{"compound": "tetragonal CsFeTe2 (105) surface", "space_group": "No. 119", "method": "r2SCAN+rVV10", "surface formation energy [J/m²]": 0.40}
{"compound": "cubic FeRhPd6 (100) surface", "space_group": "No. 225", "method": "DFT (r2SCAN)", "surface formation energy [J/m²]": 1.88}
{"compound": "TaN", "space_group": "P-62m", "system": "(10-10) surface", "method": "DFT (r2SCAN)", "surface formation energy [J/m²]": 3.28}
{"compound": "monoclinic Cd2(SeO3)(SeO4)", "space_group": "No. 8", "system": "(20-1) facet", "method": "DFT (r2SCAN)", "surface formation energy [J/m²]": 0.35}
{"compound": "AgInS2", "space_group": "R-3m", "system": "(11-26) surface", "method": "DFT (r2SCAN)", "surface formation energy [J/m²]": 0.43}
{"compound": "tetragonal TaWOs4Al2 (102) surface", "space_group": "No. 123", "method": "DFT (r2SCAN)", "surface formation energy [J/m²]": 3.01}
{"compound": "orthorhombic InGaSnGe2Te (100) surface", "space_group": "No. 51", "method": "r2SCAN+rVV10", "surface formation energy [J/m²]": 0.75}
{"compound": "rhombohedral Mn4TiTc3O12 (10-11) surface", "space_group": "No. 161", "method": "r2SCAN+U", "surface formation energy [J/m²]": 1.33}
{"compound": "orthorhombic SrSi2 (010) surface", "space_group": "No. 62", "method": "DFT (r2SCAN)", "surface formation energy [J/m²]": 0.59}
{"compound": "A15 Nb3Si (321) surface", "space_group": "No. 223", "method": "DFT (r2SCAN)", "surface formation energy [J/m²]": 2.21}
{"compound": "BaAu2Ge", "space_group": "I-42d", "system": "(101) surface", "method": "r2SCAN+rVV10", "remark": "perhaps lowered by a distortion", "surface formation energy [J/m²]": 0.33}
{"compound": "CoNiB", "space_group": "P4/mbm", "system": "(111) surface", "method": "DFT (r2SCAN)", "surface formation energy [J/m²]": 2.71}
{"compound": "hexagonal Cr5Si3", "space_group": "P63/mcm", "system": "(10-10) surface", "method": "DFT (r2SCAN)", "surface formation energy [J/m²]": 2.38}
{"compound": "orthorhombic ScZrF7 (010) surface", "space_group": "No. 63", "method": "r2SCAN+rVV10", "surface formation energy [J/m²]": 0.37}
{"compound": "monoclinic GaTi2TaO8 (001) surface", "space_group": "No. 10", "method": "DFT (r2SCAN)", "surface formation energy [J/m²]": 0.72}
{"compound": "LuVRu4Sn2", "space_group": "P4/mmm", "system": "(113) surface", "method": "DFT (r2SCAN)", "surface formation energy [J/m²]": 2.10}
{"compound": "Al10Ge2O19", "space_group": "Cmc21", "system": "(110) surface", "method": "DFT (r2SCAN)", "surface formation energy [J/m²]": 1.45}
{"compound": "orthorhombic Rb2NiAs2 (110) surface", "space_group": "No. 63", "system": "no spin", "method": "DFT (r2SCAN)", "surface formation energy [J/m²]": 0.26}
{"compound": "rhombohedral LaMoN3 (10-14) surface", "space_group": "No. 161", "method": "DFT (r2SCAN)", "surface formation energy [J/m²]": 1.25}
{"compound": "cubic Cs3AgO (211) surface", "space_group": "No. 221", "method": "DFT (r2SCAN)", "surface formation energy [J/m²]": 0.13}
{"compound": "cubic CuScCr4S8 (311) surface", "space_group": "No. 216", "method": "DFT (r2SCAN)", "remark": "may be polar", "surface formation energy [J/m²]": 0.71}
{"compound": "monoclinic TcAs4 (010) surface", "space_group": "No. 9", "method": "DFT (r2SCAN)", "surface formation energy [J/m²]": 1.05}
{"compound": "NiAs-type VTe (10-10) surface", "space_group": "No. 194", "method": "r2SCAN+rVV10", "surface formation energy [J/m²]": 1.03}
{"compound": "orthorhombic Sc2Nb3Mn9Al (051) surface", "space_group": "No. 74", "method": "DFT-PBEsol", "surface formation energy [J/m²]": 2.89}